DFT results

## F⁻-induced scission of the In–O bond of In(OH)2(H2O)-OSi(OH)3 (a model cluster for In silicate) in water, 3 additional explicit water molecules, 1 M etchant, pathway in which the metal first binds the incoming group
ωB97M-V/C-PCM//B3LYP-D4 results
remark: this method missed its lab check; includes the metal's uptake of water; the metal may hold too few waters; forms with a further bridge, which can be much lower, were left out
ΔGPC relative to isolated reactants (T = 25 °C): -36.6 kJ mol⁻¹

## the reaction Rh(acac)(CO)2* → Rh(acac)(CO)* + CO* on Rh(211), acac: acetylacetonate
RPBE//rev-vdW-DF2 results
energy barrier for the surface reaction from the adsorbed initial state: 0.07 eV
transition-state energy relative to the gas-phase reactant: -1.61 eV